* rhombohedral ZnInF$_6$(11-20) surface (space group R-3), 10.5 Å film: DFT (LDA) vacuum work function 10.24 eV
* Fe$_2$Pd$_3$Ni, (100) slab, about 12 Å thick ({112} on the underlying tetragonal axes), with Ru for the outermost Fe: DFT-PBEsol vacuum work function 4.51 eV
* orthorhombic UFeSi(010) surface (space group Pnma), 7.7 Å film: DFT-r2SCAN vacuum work function 4.18 eV
* HfPd2Cu, (100) film, about 8 Å thick ({110} on the underlying tetragonal axes), with Au for the outermost Cu: DFT-r2SCAN vacuum work function 4.41 eV
* tetragonal Co$_2$PdNi$_2$(110) surface (space group I4/mmm), 7.2 Å film: DFT-PBEsol vacuum work function 4.90 eV
* Nb3WMo2 (space group Cm), (010) surface, 4.8 Å film: BEEF-vdW vacuum work function 3.95 eV
* hexagonal ScAgGa(11-20) surface (space group P6$_3$/mmc), 4.4 Å film: DFT-PBEsol vacuum work function 4.11 eV
* monoclinic Ti$_4$CO$_5$(100) surface (space group C2/m), 6.1 Å film: DFT-r2SCAN vacuum work function 3.11 eV
* tetragonal ScHfP$_2$(110) surface (space group I4$_1$/amd), 7.4 Å film: DFT (LDA) vacuum work function 4.01 eV
* monoclinic Pt$_3$Ge$_2$Si$_2$(001) surface (space group C2/m), 14.9 Å film: DFT-HSE06 vacuum work function 4.67 eV
* tetragonal BaY$_4$In$_5$(110) surface (space group P4/mmm), 5.3 Å film: DFT-r2SCAN vacuum work function 3.27 eV
* Hf$_2$VS$_4$Te$_2$, isolated sheet: DFT-HSE06 (remark: doubtful: this k-mesh is coarse for a metal) vacuum work function 6.03 eV
* Mg3Pd (space group P63/mmc), (11-20) surface, 11.5 Å film: SCAN+rVV10 vacuum work function 3.98 eV
* rhombohedral Zr$_2$ZnN(11-20) surface (space group R-3m), 4.9 Å film: DFT-PBEsol vacuum work function 3.54 eV
* tetragonal Ta$_5$Rh(110) surface (space group P4/mmm), 6.9 Å film: DFT-HSE06 vacuum work function 4.61 eV
* Ba$_2$As, (100) slab, about 10 Å thick, with La for the outermost Ba: DFT-HSE06 (remark: doubtful: this k-mesh is coarse for a metal) vacuum work function 2.11 eV
* tetragonal ScRu$_2$Ga$_2$(100) surface (space group P4/mbm), 7.0 Å film: DFT-PBEsol vacuum work function 4.52 eV
* orthorhombic MoPt$_2$(001) surface (space group Immm), 4.1 Å film: DFT (LDA) vacuum work function 5.66 eV
* ScNi, (110) slab, about 9 Å thick: DFT-HSE06 vacuum work function 3.48 eV
* orthorhombic In$_2$TeMoO$_8$(010) surface (space group Cmmm), 3.5 Å film: DFT-r2SCAN (remark: doubtful) vacuum work function 4.71 eV
* PdSe$_2$, (11-20) slab, about 8 Å thick, with Mo for the outermost Pd: SOGGA vacuum work function 5.12 eV
* orthorhombic PdNi$_2$P(001) surface (space group Cmcm), 13.0 Å film: DFT-HSE06 vacuum work function 4.20 eV
* Rh7Pt2 (space group P-31m), (10-10) surface, 8.1 Å film: mBEEF vacuum work function 4.83 eV
* Sr$_4$Mg$_3$, (110) slab, about 9 Å thick: DFT (LDA) vacuum work function 1.73 eV
* Sr4Sb2N, (100) film, about 10 Å thick (on the ordered crystal's own axes), with Bi for the outermost Sb: DFT-HSE06 vacuum work function 3.83 eV
* Sc$_2$Pt$_5$Zn, (100) slab, about 8 Å thick (on the ordered crystal's own axes), with Pd for the outermost Pt: DFT-PBEsol vacuum work function 3.98 eV
* FeZn2 (space group I41/amd), (001) surface, 10.9 Å film: DFT-PBEsol vacuum work function 4.57 eV
* Mg$_3$La$_4$Sc, (110) slab, about 11 Å thick, with Y for the outermost La: DFT-r2SCAN vacuum work function 3.30 eV
* Ca3PdGa3Ge2 (space group P-62m), (10-10) surface, 6.0 Å film: DFT-r2SCAN vacuum work function 3.39 eV
* Sr$_2$Pd$_2$Bi$_3$, (100) slab, about 11 Å thick (on the ordered crystal's own axes), with As for the outermost Bi: DFT (LDA) vacuum work function 2.86 eV
* orthorhombic LaIrIn$_2$(010) surface (space group Cmcm), 10.2 Å film: DFT-HSE06 vacuum work function 3.17 eV
* trigonal Rh$_3$NiGa$_2$(11-20) surface (space group P-3m1), 8.4 Å film: r2SCAN+rVV10 vacuum work function 4.83 eV